First-principles data

Task: estimate the band alignment in DD-RSH-CAM (as a correction to r²SCAN+rVV10) result for the (001) C2N2 surface (#61) (against: Si) (remark: about 0.5 eV more on a face of like energy).
Answer: barrier for holes from silicon by DD-RSH-CAM 5.60 eV